Simulation summary

PBEsol+DMFT predicts that TiRuAs2O8 in Amm2 has a largest lasting moment of a d shell in the paramagnet of 0.377 μB, a largest instantaneous moment of a d shell of 1.713 μB and a mass enhancement of the quasiparticles of 1.205.
PBEsol+DMFT predicts that TiPtSe₄ in No. 10 (on the lattice of TiPtS4) has a largest lasting moment of a d shell in the paramagnet of 0.098 μB, a largest instantaneous moment of a d shell of 1.487 μB and a mass enhancement of the quasiparticles of 1.082.
PBEsol+DMFT gives Zr3NbAl2C2 in P3m1 (-1% biaxial strain in the (0001) plane) a largest lasting moment of a d shell in the paramagnet of 0.049 μB, a largest instantaneous moment of a d shell of 1.694 μB and a mass enhancement of the quasiparticles of 1.021.
PBEsol+DMFT predicts that Ti₄PdCu in No. 97 has a largest lasting moment of a d shell in the paramagnet of 0.279 μB, a largest instantaneous moment of a d shell of 1.697 μB and a mass enhancement of the quasiparticles of 1.260.
PBEsol+DMFT predicts that Nb₃Fe₂Cu in No. 123 has a largest lasting moment of a d shell in the paramagnet of 0.917 μB, a largest instantaneous moment of a d shell of 1.911 μB and a mass enhancement of the quasiparticles of 2.075.
PBEsol+DMFT gives Mn₅Pt in No. 65 a largest lasting moment of a d shell in the paramagnet of 1.969 μB, a largest instantaneous moment of a d shell of 2.730 μB and a mass enhancement of the quasiparticles of 3.162.
PBEsol+DMFT gives Ru₃GaGe₂ in No. 191 (P6/mmm order with 60% unlike pairs) a largest lasting moment of a d shell in the paramagnet of 0.277 μB, a largest instantaneous moment of a d shell of 1.501 μB and a mass enhancement of the quasiparticles of 1.335.
PBEsol+DMFT gives Zr₂CoSi₃ in No. 194 a largest lasting moment of a d shell in the paramagnet of 0.100 μB, a largest instantaneous moment of a d shell of 1.368 μB and a mass enhancement of the quasiparticles of 1.096.